Calculated properties

Compound & System & Functional & Hirshfeld charge on the Al atom [e] & Hirshfeld charge on each H atom [e] & Hirshfeld charge on the I atom [e] & Hirshfeld spin population on the Al atom & Hirshfeld spin population on each H atom & Hirshfeld spin population on the I atom \\
\hline
gaseous AlH2I⁺ & doublet, cation of: dihydridoiodoaluminium & ωB97X-D3(BJ) & 0.67 & -0.08 & 0.50 & 0.02 & 0.02 & 0.94 \\